At the r2SCAN meta-GGA level, O1 Sn3 Zr5 (space group P63/mcm, no. 193) (no spin) shows a bulk modulus of 130 GPa.
At the r2SCAN+rVV10 level, the (114) facet of Be1 Hg1 Se2 (space group I-42d, no. 122) shows a surface energy of 0.60 J/m2.
At the AMSET without the carriers' screening of phonons (r2SCAN's bands fitted to HSE06's, with spin-orbit coupling) level, Cu2 Mg1 Sn1 Te4 (space group I-42m, no. 121) shows a Seebeck coefficient with 10¹⁹ electrons per cm³ at 600 K by AMSET of -300 μV/K and a rate at which polar phonons scatter electrons in the pure crystal at 600 K of 26.6 per ps.
At the Meep, on r2SCAN+rVV10 level, Ag1 Bi1 Pd3 (space group P21/m, no. 11) shows a contrast of the mask's dense lines of 96.1 % and a mask's difference in best focus between two pitches of 8.1 nm.